Computed values

* HBr adsorbed on hydroxylated rutile SnO2(110), with 4.7 terminal OH and 4.7 bridging OH per nm², coverage 0.78 per nm², intact: r2SCAN+rVV10 (remark: at best metastable, as a reacted form is lower in r2SCAN+rVV10) closest H···O hydrogen-bonding contact, adsorbate Br-H as donor 1.88 Å, largest Δd(Br-H) on adsorption 0.025 Å
* m-hafnium oxide, Y substitutional on Hf, spin magnetic moments of 2 and 1 μB in charge states +1 and 0, respectively: HISS (remark: the same atoms are lower as another defect; such values missed their lab check) effective vibrational quantum ħΩ at charge +1 along the generalized coordinate Q between charge states +1 and 0 26 meV, energy released on relaxing charge state 0 from the equilibrium geometry of charge state +1 to its own 1.30 eV, HR factor, q = 0, starting at the q = +1 geometry 40, effective vibrational quantum ħΩ at charge 0 along the generalized coordinate Q between charge states +1 and 0 28 meV
* a-GaZnO (Ga:Zn = 5:1), Zn atom (bonded to 4 O at 1.94 to 2.04 Å), defect-free, melt-quenched sample 2: HSE06 on r2SCAN geometries (remark: such values missed their lab check; a learned potential made the glass) ⁶⁷Zn C_Q -16.9 MHz
* freestanding (001)-oriented tetragonal ZrO2 (P42/nmc) thin film with a thickness of 6 cation layers, both surfaces with 1 × (2 Cl in place of one O) per 26 Å² cell each, indexed to a 3.6 Å × 3.6 Å × 5.2 Å cell: r2SCAN+rVV10 (remark: not checked against measurements; it may have no barrier to the lower form; only metastable) effective coordination number (ECoN) of cation layer 1, counted from the surface (average of the two surfaces) 5.8, effective coordination number (ECoN) of cation layer 2, counted from the surface (average of the two surfaces) 7.0, effective coordination number (ECoN) of cation layer 3, counted from the surface (average of the two surfaces) 6.9